A La_Zr-Va_O pair in baddeleyite (zirconium dioxide) (charge -2, spin 1/2, on the O site with 3 Zr at a mean 2.09 Å, about C1 symmetry, nucleus: Zr with 7 O at 2.11 to 2.26 Å, 3.27 Å from the atom with the most spin) was studied in r²SCAN on HSE06 geometries (remark: hardly checked against measurements for such a metal; much of the isotropic part may be the PAW potential's error; the isotropic part is numerically unsure by about 3 MHz; the orbital term is left out, and may be large; the isotropic part lacks core polarization; in a test radical the isotropic part was over 25% off the all-electron value), where its ⁹¹Zr Fermi contact term A_iso equals 20.7 MHz.
A Ga_Hf-Ta_Hf pair in HfZrO4 (HZO) in Pc, no. 7 (polar orthorhombic phase, Hf and Zr in alternate (001) planes, charge -1, spin 1/2, about C1 symmetry, nucleus: Zr with 7 O at 2.03 to 2.29 Å, 3.44 Å from the atom with the most spin) was studied in r²SCAN on HSE06 geometries (remark: hardly checked against measurements for such a metal; the isotropic part is numerically unsure by about 3 MHz; the isotropic part lacks core polarization; in a test radical the isotropic part was over 25% off the all-electron value), where its ⁹¹Zr Fermi contact term A_iso equals -5.46 MHz.